## Si3N4 on polar GaN surfaces, N atom (bonded to 2 H at 1.01 Å and 1 Si at 1.70 Å; bonded to the added H; 1.6 Å into the amorphous Si3N4 from the interface at the N face (000-1) of GaN) at interstitial H (charge +1; 1.9 Å into the amorphous Si3N4 from the interface at the N face (000-1) of GaN) in a stack
r2SCAN ΔSCF on HSE06 geometries results
remark: atoms' shifts narrowly missed their lab check; one small model of the interface
defect-induced shift in the N 1s binding energy of the same atom: 0.61 eV

## (2×1)-reconstructed Si(100) surface with one Si–OH and one Si–H per dimer, all Si–OH on the same side of the row, N atom (in a molecule with no bond to the surface; bonded to H and 2 C) of intact adsorbed imidazole, adsorbate coverage of 0.85 per nm²
r2SCAN ΔSCF on r2SCAN+rVV10 geometries results
remark: not checked against measurements; the surface is metastable, as it has a lower form
core-level N 1s binding-energy shift (relative to N bonded to H and 2 C in gaseous imidazole): -0.55 eV
initial-state part of the N 1s shift (relative to N bonded to H and 2 C in gaseous imidazole): 0.86 eV
final-state (screening) part of the N 1s shift (relative to N bonded to H and 2 C in gaseous imidazole): -1.41 eV